First-principles data

* digallium trisulfide (Imm2), (001)-plane biaxial strain: +1%: DFT (PBEsol) calculated energy gap 1.36 eV [lab value: unstrained Ga2S3 (Cc): band gap = 3.2 eV]